compound & space group & case & theory & remark & calculated energy band gap [eV] & observed \\
\hline
Sn3GeO8 & Pmmm & -1% biaxial strain in the (001) plane & HSE06@PBE & - & 2.78 & - \\
LiNbO3 & C2/m & -0.8% uniaxial strain along [010] & DFT-PBEsol & - & 3.65 & unstrained LiNbO3 (R3c): optical gap 3.79 eV \\
FeNiGe$_2$ (iron nickel germanide) & Pmc2$_1$ & biaxially strained by -0.75% in the (001) plane & DFT-PBE & - & 0.00 & - \\
CuAlC$_2$O$_6$ & R$\bar{3}$ & biaxially strained by +0.75% in the (0001) plane & revPBE & - & 1.40 & - \\
SrPbTi$_2$O$_6$ (strontium lead titanium oxide) & I$\bar{4}$2m & +1% axial strain in the [001] direction & DFT-PBE & - & 1.89 & Pb0.5Sr0.5TiO3 (alloy): optical gap 3.55 eV (film) \\
In$_3$P$_2$As & P3m1 & - & DFT-PBE & - & 0.23 & - \\
CsKMgSe2 & P-4m2 & at 1.5 GPa & HSE06@PBE & - & 2.58 & - \\
Ge$_4$S$_2$SeTe & Pm & biaxially strained by +2% in the (001) plane & HSE06@PBE & doubtful: the step to a band edge, which was taken from another method's bands, may not hold here & 0.87 & - \\